Simulation summary

formula & space group & case & theory & result \\
\hline
AlB3N4 & P-4m2 & +3% equibiaxial strain in (110), other strain components zero & r2SCAN meta-GGA & mean distance to the closest neighbouring atom 1.659 Å; shortest Al nearest-neighbour distance 1.850 Å; distance from aluminum to the furthest atom in its first coordination sphere 1.850 Å \\
Mg2Zr & Fd-3m & keeping the CeMg2 lattice & DFT (PBEsol) & mean distance to the closest neighbouring atom 3.177 Å; average of the 16 shortest interatomic distances from the Zr site 3.562 Å \\
MoW3O12 & Cm & +2.4% [100] uniaxial strain, lateral dimensions fixed & r2SCAN meta-GGA & mean distance to the closest neighbouring atom 1.788 Å; shortest Mo nearest-neighbour distance 1.735 Å; distance from molybdenum to the furthest atom in its first coordination sphere 1.777 Å \\
Al2GaInN4 & Pm & sheared by +3% between the [001] and [010] axes & DFT (PBE) & mean distance to the closest neighbouring atom 1.936 Å; shortest Al nearest-neighbour distance 1.854 Å; distance from aluminum to the furthest atom in its first coordination sphere 1.970 Å \\
gold monobromide & - & isolated sheet & DFT (PBEsol) & mean distance to the closest neighbouring atom 2.755 Å; geometric thickness (center to center of the outermost atoms) 4.272 Å; cell parameter a 4.091 Å; average of the 7 shortest interatomic distances from the Au site 2.766 Å \\
Sn2Ge2SSe3 & - & sheet, +0.5% biaxial strain in its plane & rev-vdW-DF2 & mean distance to the closest neighbouring atom 2.592 Å; geometric thickness (center to center of the outermost atoms) 8.319 Å; shortest Ge nearest-neighbour distance 2.416 Å; distance from germanium to the furthest atom in its first coordination sphere 2.658 Å \\
In2Na3F5 & I4/mmm & keeping the Na3Li2F5 lattice & DFT (PBEsol) & mean distance to the closest neighbouring atom 2.014 Å; average of the 6 shortest interatomic distances from the In site 2.403 Å \\
In5GaP2Sb4 & Cm & +2% biaxial strain in the (001) plane, other dimensions held & DFT (PBE) & mean distance to the closest neighbouring atom 2.689 Å; shortest In nearest-neighbour distance 2.599 Å; distance from indium to the furthest atom in its first coordination sphere 2.943 Å \\
MoNbSe4 & - & isolated sheet, both in-plane lattice constants changed by +1.5% & DFT (PBE) & mean distance to the closest neighbouring atom 2.574 Å; geometric thickness (center to center of the outermost atoms) 3.335 Å; shortest Se nearest-neighbour distance 2.566 Å; distance from selenium to the furthest atom in its first coordination sphere 2.621 Å \\
NiMnSSe & Pmc2_1 & +1% [100] uniaxial strain, lateral dimensions fixed & DFT (PBEsol) & mean distance to the closest neighbouring atom 2.213 Å; shortest Se nearest-neighbour distance 2.355 Å; distance from selenium to the furthest atom in its first coordination sphere 2.476 Å \\
Co2PI & R-3m & keeping the Fe2PI lattice & DFT (PBEsol) & mean distance to the closest neighbouring atom 2.367 Å; average of the 3 shortest interatomic distances from the Co site 2.201 Å \\
PbSi3C3Sn & P3m1 & sheared by +3% between the [1-100] and [0001] axes & rVV10 & mean distance to the closest neighbouring atom 2.081 Å; shortest C nearest-neighbour distance 1.914 Å; distance from carbon to the furthest atom in its first coordination sphere 1.934 Å \\
double perovskite barium nickel tungstate & - & sheared by +6.75% between the [110] and [001] axes & DFT (PBEsol) & mean distance to the closest neighbouring atom 2.116 Å; shortest Ba nearest-neighbour distance 2.769 Å; distance from barium to the furthest atom in its first coordination sphere 2.908 Å \\
SnMnLa2O6 & C2/m & +2% [100] uniaxial strain, lateral dimensions fixed & DFT (PBEsol) & mean distance to the closest neighbouring atom 2.139 Å; shortest Sn nearest-neighbour distance 2.079 Å; distance from tin to the furthest atom in its first coordination sphere 2.091 Å \\
Cd4SSe2Te & P3m1 & +1% equibiaxial strain in (0001), other strain components zero & r2SCAN meta-GGA & mean distance to the closest neighbouring atom 2.657 Å; shortest Te nearest-neighbour distance 2.788 Å; distance from tellurium to the furthest atom in its first coordination sphere 2.855 Å \\
PdNiGeSi & P4mm & +1.6% biaxial strain in the (100) plane, other dimensions held & DFT (PBEsol) & mean distance to the closest neighbouring atom 2.395 Å; shortest Ge nearest-neighbour distance 2.388 Å; distance from germanium to the furthest atom in its first coordination sphere 2.849 Å \\
Fe2CoNi & P4/mmm & +1.5% shear strain between [001] and [100] & DFT (PBEsol) & mean distance to the closest neighbouring atom 2.414 Å; shortest Ni nearest-neighbour distance 2.401 Å; distance from nickel to the furthest atom in its first coordination sphere 2.885 Å \\
YGa2AlN4 & Pm & +1.6% biaxial strain in the (001) plane, other dimensions held & DFT (PBEsol) & mean distance to the closest neighbouring atom 1.962 Å; shortest Y nearest-neighbour distance 2.154 Å; distance from yttrium to the furthest atom in its first coordination sphere 2.302 Å \\
Al4SbPAs2 & Pm & +1.5% uniaxial strain along [001], other dimensions held & DFT (PBEsol) & mean distance to the closest neighbouring atom 2.461 Å; shortest As nearest-neighbour distance 2.459 Å; distance from arsenic to the furthest atom in its first coordination sphere 2.532 Å \\
ZrSi5N8 & Pm & -2.4% equibiaxial strain in (100), other strain components zero & DFT (PBE) & mean distance to the closest neighbouring atom 1.737 Å; shortest N nearest-neighbour distance 1.672 Å; distance from nitrogen to the furthest atom in its first coordination sphere 1.811 Å \\
AgFe & P4/mmm & keeping the FePt lattice & DFT (PBE) & mean distance to the closest neighbouring atom 2.695 Å; average of the 12 shortest interatomic distances from the Ag site 2.705 Å \\
Fe2OTe & P2_1/m & keeping the Co2OTe lattice & DFT (PBE) & mean distance to the closest neighbouring atom 2.232 Å; average of the 3 shortest interatomic distances from the Fe site 2.157 Å \\
Sn2GeSeTe2 & P3m1 & +1% equibiaxial strain in (0001), other strain components zero & DFT (PBEsol) & mean distance to the closest neighbouring atom 2.940 Å; shortest Te nearest-neighbour distance 2.896 Å; distance from tellurium to the furthest atom in its first coordination sphere 3.262 Å \\
Hf2SrBaO6 & P4/mmm & +2% equibiaxial strain in (100), other strain components zero & DFT (PBEsol) & mean distance to the closest neighbouring atom 2.250 Å; shortest Hf nearest-neighbour distance 2.063 Å; distance from hafnium to the furthest atom in its first coordination sphere 2.135 Å \\